We ran DFT-PBEsol on AuAsSe4 (C2/c) and found that its computed smallest direct gap is 0.616 eV. We ran DFT (LDA) on Al2GeSe (I-42d) (-0.8% biaxial strain in the (001) plane) and found that its computed smallest direct gap is 1.326 eV. When CdLiI3 (C2/m) (uniaxial strain ε = +1.6% along [100]) is calculated with vdW-DF3-opt1, the computed smallest direct gap is 2.458 eV. We ran DFT-HSE06 on anatase HfO2 and found that its computed smallest direct gap is 6.388 eV. Experimentally, HfO2 (phase not stated) has a smallest direct gap of 5.9 eV.